compound & system & theory & remark & most negative segregation energy from an interstitial site in bulk WSi$_{2}$ (negative if segregation is favoured) [eV] \\
\hline
interstitially dissolved O at the (114)[1$\bar{1}$0] symmetric tilt boundary in C11b WSi$_{2}$ & one solute atom per 0.82 nm² & RPBE & not checked against measurements & -2.56 \\